Simulation summary

Within r²SCAN molecular dynamics, one impact of a neutral 5 eV F atom on bare Mo(110) surface (incident along the normal, aimed at a point 0.1 Å from the highest Mo atom, on a line that passes 0.10 Å from Mo at the top and 1.47 Å from Mo 2.1 Å below the top, slab at 0 K, depths below the host's highest atom, negative above it) (remark: one trajectory, not a mean) is found to have an instantaneous depth of the bombarding particle 1.1 fs into the trajectory of -3.06 angstrom, an instantaneous depth of the bombarding particle 8.1 fs into the trajectory of -2.43 angstrom, an instantaneous depth of the bombarding particle 14.6 fs into the trajectory of -1.79 angstrom, an instantaneous depth of the bombarding particle 21.1 fs into the trajectory of -1.37 angstrom, an instantaneous depth of the bombarding particle 26.3 fs into the trajectory of -1.60 angstrom and an instantaneous depth of the bombarding particle 34.7 fs into the trajectory of -2.23 angstrom. Within r²SCAN molecular dynamics, one impact of a neutral 6.8 eV Xe atom on bare Pt(111) (incident at 45° from the normal, on a line that passes 0.94 Å from Pt at the top and 1.90 Å from Pt at the top, slab at 0 K, depths below the host's highest atom, negative above it) (remark: one trajectory, not a mean) is found to have an instantaneous depth of the bombarding particle 1.3 fs into the trajectory of -4.24 angstrom, an instantaneous depth of the bombarding particle 24 fs into the trajectory of -3.72 angstrom, an instantaneous depth of the bombarding particle 44.4 fs into the trajectory of -3.26 angstrom, an instantaneous depth of the bombarding particle 64.8 fs into the trajectory of -2.80 angstrom, an instantaneous depth of the bombarding particle 85.7 fs into the trajectory of -2.35 angstrom and an instantaneous depth of the bombarding particle 103.9 fs into the trajectory of -2.06 angstrom.